First-principles data

Within HSE06, SnO2 in Cmmm is found to have a ΔEf of -1.34 eV atom⁻¹. As measured, SnO2 (rutile, P42/mnm) has a formation enthalpy of -138.8 kcal/mol, or -2.006 eV/atom.
Within r²SCAN, CdLiP in P-3m1 is found to have a ΔEf of -0.36 eV atom⁻¹.
Within r2SCAN+U, MnBF5 in C2/c is found to have a ΔEf of -3.02 eV atom⁻¹.
β-CaB2H8 in P42/m was studied in r2SCAN+rVV10, where its ΔEf equals -0.40 eV atom⁻¹.
Ba2GeSe4 in P21/m was studied in PBE, where its ΔEf equals -1.36 eV atom⁻¹.
Within r²SCAN, Na4MgS6C6N6 in P-31c is found to have a ΔEf of -0.41 eV atom⁻¹.
Ni2SiSe in P-6m2 was studied in PBE, where its ΔEf equals -0.30 eV atom⁻¹.
Within r²SCAN, Ni3Mg5Li2O10 in P1 is found to have a ΔEf of -2.22 eV atom⁻¹.
Within r2SCAN+D4, CON2S2 in P21/m is found to have a ΔEf of 0.03 eV atom⁻¹.
Within r2SCAN+rVV10, WTaSe4 in Pm is found to have a ΔEf of -0.78 eV atom⁻¹.
Mo2K3Cl9 in R3 was studied in r2SCAN+U+rVV10, where its ΔEf equals -1.72 eV atom⁻¹.
Within r²SCAN, InRuLa3 in Pm-3m is found to have a ΔEf of -0.42 eV atom⁻¹.